{"compound": "Pb₃SiS₈", "space_group": "R-3m", "method": "GGA-PBE", "remark": "doubtful: it includes the strain energy of another functional's geometry", "formation enthalpy [eV/atom]": -0.08}
{"compound": "CeAg2P2", "space_group": "P4/nmm", "method": "SCAN", "maximum spin magnetic moment on a single atom [μB]": 0.853}
{"compound": "CdSe (cadmium selenide)", "system": "2D form", "method": "GGA-PBEsol", "softest optical mode frequency at q = 0 (negative if unstable) [cm^-1]": 49.59}
{"compound": "ordered ZnGa₀.₅Al₁.₅O₄", "space_group": "Cm", "method": "MACE-MPA-0 (machine-learned potential)", "G_VRH [GPa]": 67.53, "polycrystalline Young's modulus (Hill) [GPa]": 180.2}
{"compound": "Li2BiSbS4", "space_group": "Pmma", "system": "at 1.5 GPa", "method": "LDA", "average volume per atom [Å^3/atom]": 19.8}
{"compound": "LiAg₅F₆", "space_group": "P-3m1", "method": "GGA-PBE", "D_calc [g/cc]": 6.572, "average nearest-neighbor distance [angstrom]": 2.404, "lattice constant a [angstrom]": 3.152, "cell length c [angstrom]": 19.39, "avg. NN distance at the Ag site (6 neighbors) [angstrom]": 2.505}
{"compound": "Pb3GeSn2", "space_group": "P3m1", "method": "PET-OMat-S (machine-learned potential)", "softest optical mode frequency at q = 0 (negative if unstable) [cm^-1]": 18.06}
{"compound": "Al₂NP", "space_group": "P3m1", "method": "GGA-PBEsol", "formation enthalpy [eV/atom]": -0.71}